Within HSE06, a Si vacancy near the interface of SiO2 on the polar faces of 4H-SiC (3.8 Å into the 4H-SiC from interface 2, the C face, (000-1), of 4H-SiC against SiO2, at a site bonded to 4 C) (remark: one site in one model; the defect moves or rebonds away from this site; this method missed its lab check; includes rebonding) is found to have a vertical transition level for charge +1 to 0 above the VBM of 4H-SiC of 2.73 eV, a relaxation energy after the vertical transition from charge +1 to 0 of 0.74 eV, a vertical transition level for charge 0 to +1 above the VBM of 4H-SiC of 1.25 eV, a relaxation energy after the vertical transition from charge 0 to +1 of 0.73 eV and an offset ΔQ of the potential energy minima in the configuration coordinate diagram, +1/0 of 11.1 amu^½ Å. Within HSE06, an O vacancy near the interface of Al2O3 on 4H-SiC(0001) (0.5 Å into the amorphous Al2O3 from interface 2, the C face, (000-1), of 4H-SiC against Al2O3, at a site bonded to 1 Al + 1 C) (remark: one site in one model; this method missed its lab check; includes rebonding) is found to have a vertical transition level for charge +1 to 0 above the VBM of 4H-SiC of 1.89 eV, a relaxation energy after the vertical transition from charge +1 to 0 of 1.86 eV and an offset ΔQ of the potential energy minima in the configuration coordinate diagram, +1/0 of 13.5 amu^½ Å.